Within HSEsol+SOC, HfZr3C2As2 in P3m1, no. 156 is found to have a DOS near E_F (about ±0.2 eV) of 0.401 states/eV per atom.
Within r²SCAN, CaCo2Ge2 in I4/mmm, no. 139 (remark: without LO-TO splitting) is found to have a highest phonon wavenumber at q = 0 (without LO–TO splitting) of 305 1/cm.
CsRbLi2Te2 in P4mm, no. 99 was studied in SevenNet-l3i5 (machine-learned potential), where its compression modulus equals 14 GPa.
Mg5ZnTe6 in P-31m, no. 162 (+1% uniaxial strain along [0001]) was studied in GGA-PBEsol, where its strain energy equals 0.640 meV atom⁻¹ and its uniaxial stress (tension positive) equals 0.810 GPa.
LuYO4 in Cm, no. 8 was studied in HSE12s, where its computed smallest direct gap equals 6.441 eV.
KNaBaSn in F-43m, no. 216 was studied in PET-MAD-S 1.6 (machine-learned potential), where its elastic stiffness coefficient c11 equals 12.23 GPa, its elastic stiffness coefficient c12 equals 12.78 GPa and its elastic stiffness coefficient c44 equals 2.55 GPa.
Mo2W2Se7S in Cm, no. 8 (-1% uniaxial strain along [001]) was studied in PET-MAD-S 1.6+D3(BJ) (machine-learned potential) (remark: without LO-TO splitting), where its highest phonon wavenumber at q = 0 (without LO–TO splitting) equals 400 1/cm.
Within HSE, RuNiCu in P4mm, no. 99 (remark: doubtful: it relaxed to a cell whose proportions differ from the given one's by over 8%) is found to have a computed bandgap energy of 0.00 eV.
Fr2BaCl4 in I4/mmm, no. 139 (on the lattice of Fr2PbCl4) was studied in BLYP+SOC (remark: without LO-TO splitting), where its highest phonon wavenumber at q = 0 (without LO–TO splitting) equals 255 1/cm.
Pb4Sn2SeSTe4 in Cm, no. 8 was studied in PET-OMat-S (machine-learned potential), where its θ_D from the mean sound velocity equals 132.9 K.
Within GFN1-xTB (tight binding), ZrPtSSe3 in Pm (remark: doubtful: it relaxed to a cell whose proportions differ from the given one's by over 8%; without LO-TO splitting) is found to have a highest phonon wavenumber at q = 0 (without LO–TO splitting) of 364 1/cm.
Within GGA-PBEsol, LaCuGa2Al in Imm2, no. 44 is found to have a compression modulus of 90 GPa.